DFT results

BEEF-vdW gives NbCoGe in P4/nmm a density of states within about 0.2 eV of the Fermi energy of 0.462 states/eV per atom.

rMS-RPBEl gives TiTaWAl in Pmmm a density of states within about 0.2 eV of the Fermi energy of 0.826 states/eV per atom and a ⟨vF⟩ of 3.288 10⁵ m/s.

DFT-PBEsol predicts that AlZnBaSi2 in I-4m2 has a density of states within about 0.2 eV of the Fermi energy of 0.422 states/eV per atom, an arithmetic mean of the Voigt and Reuss shear moduli of 30.37 GPa, a Hill-averaged Young's modulus of 79.17 GPa, a C11 of 99.37 GPa, a C12 of 39.14 GPa and a C13 of 61.62 GPa.

DFT-HSE06 predicts that Ga4NAs3 in Pmm2 has a density of states within about 0.2 eV of the Fermi energy of 0.013 states/eV per atom.

DFT (LDA) predicts that Al2CuNiPt2Ti2 in P-4m2 has a density of states within about 0.2 eV of the Fermi energy of 0.649 states/eV per atom.

rSCAN gives L12 Ir3Ta (at a pressure of 2 GPa) a density of states within about 0.2 eV of the Fermi energy of 0.314 states/eV per atom and a ⟨vF⟩ of 6.673 10⁵ m/s.

DFT-HSE06 predicts that MnPb4 in Im-3m has a density of states within about 0.2 eV of the Fermi energy of 0.374 states/eV per atom, a degree of spin polarisation around EF of 19.66 %, an arithmetic mean of the Voigt and Reuss shear moduli of 17.92 GPa, a Hill-averaged Young's modulus of 46.80 GPa, a C11 of 74.35 GPa and a C12 of 23.04 GPa.

DFT-PBEsol gives InCu7 in Fm-3m a density of states within about 0.2 eV of the Fermi energy of 0.243 states/eV per atom.

DFT-PBEsol gives InAg5 in P-62m a density of states within about 0.2 eV of the Fermi energy of 0.278 states/eV per atom, an arithmetic mean of the Voigt and Reuss shear moduli of 26.33 GPa, a Hill-averaged Young's modulus of 73.15 GPa, a C11 of 147.0 GPa, a C12 of 108.2 GPa and a C13 of 74.69 GPa.

HISS gives SnRh2Cd in Fm-3m a density of states within about 0.2 eV of the Fermi energy of 0.450 states/eV per atom and a ⟨vF⟩ of 5.023 10⁵ m/s.

v2-sregTM gives AlPdRh2 in P4/mmm (in the unit cell of Rh2CuAl) a density of states within about 0.2 eV of the Fermi energy of 0.860 states/eV per atom and a ⟨vF⟩ of 3.176 10⁵ m/s.

DFT (LDA) predicts that Pd2HfLa in P4/mmm has a density of states within about 0.2 eV of the Fermi energy of 0.922 states/eV per atom.